formula  space group  functional  remark  result  observed
Cs2PdCl4  P4/mmm  r²SCAN+rVV10  -  E$_{hull}$ 8 meV atom⁻¹; cohesive energy (E$_{coh}$) 3.30 eV per atom; theoretical density 3.39 g/cm³  density 3.39 g/cm³ (tetragonal)
triclinic Cr$_{2}$SnV$_{3}$(PO$_{4}$)$_{6}$  P1  r²SCAN+U  -  unscreened plasma frequency 0.20 eV; Fermi-surface rms average of v$_{F}$ 0.24 ×10⁵ m/s; figure of merit ρ$_{0λ}$ 326 ×10⁻¹⁶ Ω m²; minimum unscreened plasma frequency 0.10 eV; largest principal value of ω$_{p}$ 0.30 eV; ρ$_{0λ}$ along the best axis 147 ×10⁻¹⁶ Ω m²  -
orthorhombic Li$_{3}$AlSb$_{2}$  Ibam  r2SCAN  -  principal component of the electric field gradient at the aluminum site 0.64 ×10²¹ V/m²; EFG asymmetry (Al) 0.11; magnitude of e²qQ/h at the Al site 2.26 MHz; highest ν$_{NQR}$(Al) 0.677 MHz; principal component of the electric field gradient at the antimony site -14.0 ×10²¹ V/m²; EFG asymmetry (Sb) 0.19  -
trigonal CsLiUCl$_{6}$  P312  r²SCAN+U  -  d$_{NN}$(Li–Cl) 2.61 Å; d$_{NN}$(U–Cl) 2.64 Å; d$_{NN}$(Cs–Cl) 3.49 Å  -
tetragonal TaSn$_{2}$  I4/mcm  r2SCAN  -  number of electrons in occupied 5d states per Ta atom 4.1; Ta 5d-band center vs. E$_{F}$ (occupied states) -2.12 eV; number of electrons in occupied 5s states per Sn atom 1.4; Sn 5s-band center vs. E$_{F}$ (occupied states) -7.15 eV; number of electrons in occupied 5p states per Sn atom 2.6; Sn 5p-band center vs. E$_{F}$ (occupied states) -2.95 eV  -
monoclinic Ba$_{5}$Ag$_{2}$F$_{12}$  C2/m  r2SCAN  -  electron mass parallel to the b-axis 0.70 m₀; conduction-band effective mass at 4° from [10−1] 0.74 m₀; conduction-band effective mass at 23° from [101] 0.80 m₀  -
monoclinic K$_{3}$MoCl$_{6}$  P2$_{1}$/c  r²SCAN+U+rVV10 shifted to the HSE06 gap  -  energy at which direct absorption first reaches 1 per micrometre 4.05 eV; computed onset–gap separation (E$_{onset}$ − E$_{gap}$) 0.32 eV; energy at which direct absorption first reaches 10 per micrometre 5.03 eV; 589 nm absorption coefficient due to k-conserving transitions 0.00 per μm; ideal solar cell efficiency for a 0.5 μm thick absorber with direct absorption only 0.0 %  -
triclinic BaGa$_{2}$(P$_{2}$O$_{7}$)$_{2}$  P-1  r2SCAN  -  number of electrons in occupied 3p states per P atom 1.1; barycentre of the filled part of the P 3p band referenced to the valence band edge E$_{v}$ -5.21 eV; number of electrons in occupied 2p states per O atom 5.0; barycentre of the filled part of the O 2p band referenced to the valence band edge E$_{v}$ -2.71 eV  -
orthorhombic La$_{2}$Pt  Pnma  r2SCAN  -  shear modulus 15.7 GPa; modulus of elasticity 42.7 GPa; Poisson ratio (ν) 0.36; theoretical density 9.04 g/cm³; bulk modulus B 52.3 GPa; universal anisotropy 0.21  -
tetragonal SrIr$_{4}$Ga$_{2}$Ge$_{4}$  I-42m  r²SCAN shifted to the HSE06 gap  -  computed onset–gap separation (E$_{onset}$ − E$_{gap}$) 0.40 eV; energy at which direct absorption first reaches 10 per micrometre 1.14 eV; 589 nm absorption coefficient due to k-conserving transitions 25 per μm; ideal solar cell efficiency for a 0.5 μm thick absorber with direct absorption only 6.5 %  -
monoclinic Li$_{2}$Sn(OH)$_{6}$  P2$_{1}$/c  r²SCAN shifted to the HSE06 gap  -  refractive index along the b axis at 589 nm 1.60; refractive index along c* at a wavelength of 589 nm 1.60; real part of the refractive index for E ∥ a at 589 nm 1.62  -
monoclinic Rb$_{3}$ScCr$_{2}$Se$_{6}$  C2/m  r²SCAN+rVV10  -  d$_{NN}$(Cr–Se) 2.59 Å; d$_{NN}$(Sc–Se) 2.71 Å; d$_{NN}$(Rb–Se) 3.30 Å  -
orthorhombic SrGaSb  Pnma  HSE06  -  computed band gap with SOC 0.00 eV  -
Cs2MnI2Br4  I4/mmm  r²SCAN+U+rVV10  -  computed bandgap 0.17 eV  -
Mg9InBi2  P4/mmm  r2SCAN  metallic, and in good metals electrons carry most of the heat  Pugh ratio (K/G) 2.12; longitudinal sound velocity 3.99 km s⁻¹; shear wave velocity 2.15 km s⁻¹; Debye-averaged speed of sound 2.40 km s⁻¹; Debye temp. 250 K; minimum lattice contribution to the thermal conductivity 0.57 W/mK  -
cubic Cs$_{2}$NaTlBr$_{6}$  Fm-3m  r²SCAN+rVV10  -  highest ν$_{NQR}$(Br) 108 MHz  -